{"formula": "cubic BN", "xc": "HSE06@PBE", "computed band gap [eV]": 5.87, "lab value": "band gap 6.4 eV (zincblende, 300 K, indirect)"}